Calculated properties

r2SCAN meta-GGA gives H1 La1 Sn1 Zn1 [P4/nmm] a reflectance (450 nm) of 56 %, a reflectance (550 nm) of 53 %, a reflectance (633 nm) of 50 % and a reflectance (650 nm) of 51 %.
r2SCAN meta-GGA gives Ge1 Hf3 O8 [I-42m] a gap slope with pressure of 7.0 meV/GPa, a computed gap slope with log volume of -1.59 eV, a computed least direct gap slope with log volume of -3.27 eV and a hydrostatic bulk modulus of 227 GPa.
r2SCAN meta-GGA gives VRu6Si5 [Cmmm] a net moment of 0.0 μB/atom.
r2SCAN meta-GGA gives La2 Pd1 Si3 [Imm2] a nearest neighbours (Si–Si) of 2.37 Å, a nearest neighbours (Pd–Si) of 2.41 Å, a nearest neighbours (La–Si) of 3.20 Å and a nearest neighbours (La–Pd) of 3.21 Å.
r2SCAN+rVV10 shifted to the HSE06 gap predicts that SmBi3S6 [P21/m] has a refractive index at long wavelengths of 3.11, an electronic permittivity of 9.68, a refractive index at 589 nm of 3.59, a birefringence at long wavelengths of 0.048, a birefringence at 589 nm of 0.103 and an onset of direct absorption at 1 per μm of 2.16 eV.
r2SCAN+rVV10 gives As4 Ba4 Si1 [P-43n] an electrons per atom (filled shells, Ba 5p) of 6.0, a band centre from the valence band top (filled shells, Ba 5p) of -13.09 eV, an electrons per atom (filled shells, Si 3p) of 2.6, an electrons per atom (filled shells, As 4s) of 1.7, a band centre from the valence band top (filled shells, As 4s) of -9.47 eV and an electrons per atom (filled shells, As 4p) of 4.6.
r2SCAN meta-GGA gives Co1 Pd1 Ta1 [Cmcm] an energy of formation of -0.3 eV/atom.
r2SCAN meta-GGA predicts that Sc6SiAs2S3 [C2/m] has an elastic constant (C11) of 201 GPa, an elastic constant (C12) of 38.7 GPa, an elastic constant (C13) of 37.7 GPa, an elastic constant (C22) of 173 GPa, an elastic constant (C23) of 69.2 GPa and an elastic constant (C33) of 173 GPa.